Calculated properties

DD-RSH-CAM gives Se substituting for Cl (Se(Cl)) (12-fold site) in Ba2SrCl6 (No. 189) (1 in every 36 substituted) a calculated ε(lowest unoccupied) − ε(highest occupied) of 3.410 eV and a net magnetic moment of the simulation cell (spin only) of 1 μB. PBEsol gives a neutral vacancy on the Ru sublattice (V(Ru)) (site 4 of 4) in Ru6CoCuAl8 (No. 123) (simulation box of 32 atoms) (remark: doubtful) an electronic density of states near the Fermi level (within about 0.4 eV) of 0.565 states/eV per atom. PBEsol predicts that a (0 1 0) slab of MnFe5Co2 (No. 35) (3.9 Å thick film) (remark: doubtful) has an E_vac − E_F of 4.97 eV. r²SCAN predicts that BaSr2In (No. 99) has a cell parameter a of 4.239 Å, a c-axis length of 10.56 Å, a density of 3.740 g/cm³, an avg. NN distance r_NN of 3.719 Å and an average distance from In to its 8 nearest neighbors of 3.580 Å.